First-principles data

When Mg$_{\mathrm{i}}$[0] in Mg3 Pd2 Rh1 Y3 (P31m) (supercell size: 27 atoms, reference: pure elements) is calculated with MACE-MPA-0 (machine-learned potential), the ΔE$_{f}$ is 2.50 eV.

We ran HSE12 on the (001) surface of NbPtSi (Pnma) (7.4 Å film) and found that its calculated E$_{g}$ is 0.00 eV.

When Ga1 In1 Mg2 Zn4 (P-1) is calculated with N12 (remark: doubtful: it includes the strain energy of another functional's geometry), the excess enthalpy over a mechanical mixture of C2/m Zn$_{2}$GaMg and C2/m Zn$_{2}$InMg is 9.211 meV atom⁻¹.

We ran DFT (PBEsol) on In2 Ni6 Sb1 Sn1 (11-20) (P-6m2) (slab thickness = 4.1 Å) and found that its calculated E$_{g}$ is 0.00 eV.

When In3 Pt2 (C2/m) is calculated with hybrid DFT (HSE06), the atomic volume is 20.1 Å^3/atom.

We ran HSE03 on Mg1 Rh1 Ru1 Zr1 (F-43m) and found that its calculated E$_{g}$ is 0.00 eV.

We ran DFT (PBEsol) on Ag1 W6 (R-3) and found that its average DOS within approximately ±0.2 eV of the Fermi level is 0.582 states/eV per atom.

We ran DFT (r2SCAN) on Mo1 Nb2 (001) (I4/mmm) (slab thickness = 14.6 Å) and found that its surface energy γ is 2.65 J/m^2.

We ran HSE03+SOC on In2 La3 Zn1 (110) (P4/mmm) (slab thickness = 10.6 Å) and found that its average DOS within approximately ±0.2 eV of the Fermi level is 0.683 states/eV per atom.

We ran TASK on Cu$_{\mathrm{i}}$[0] in O3 Sn1 Sr1 (P2$_{1}$/m) (30-atom simulation cell) and found that its calculated largest E$_{g}$ near the Fermi energy is 1.249 eV and its calculated gap between the highest occupied and lowest unoccupied levels is 0.000 eV. In experiments on undoped O3 Sn1 Sr1 (Pnma), the band gap is 4.0 eV (approximate value).

We ran SevenNet-0 (machine-learned potential) on Pb substituting for Ru in L12 NbRu3 (Pm-3m) (1 in 24) and found that its energy of substitution is 1.82 eV.

When Ge1 Si2 Sn1 (010) (Fmm2) (d$_{slab}$ = 4.8 Å, hydrogen termination) is calculated with DFT (PBEsol), the electron affinity (EA) is 3.91 eV.

We ran DFT (r2SCAN) on Sn$_{\mathrm{Bi}}$ in a sheet of Bi2 Mg1 Te4 (1 in every 8 substituted) (remark: doubtful: the moment doesn't fit the electron count, so bands are partly filled on this k-mesh) and found that its calculated largest E$_{g}$ near the Fermi energy is 0.899 eV and its calculated gap between the highest occupied and lowest unoccupied levels is 0.000 eV.

When Pb$_{\mathrm{In}}$ (site 1 of 2) in Ba1 In2 O4 (P2$_{1}$/m) (1 in every 8 substituted) is calculated with MACE-MPA-0 (machine-learned potential), the energy of substitution is 1.79 eV.

We ran DFT (r2SCAN) on Sn$_{\mathrm{Pt}}$[0] (site 2 of 3) in Ca2 Mg1 Pt4 Sn3 (P-4m2) (30-atom simulation cell) and found that its average DOS within approximately ±0.4 eV of the Fermi level is 0.433 states/eV per atom.

We ran DFT (PBEsol) on Sb1 Sc1 Te1 (010) (Pnma) (slab thickness = 4.0 Å) and found that its surface energy γ is 0.69 J/m^2.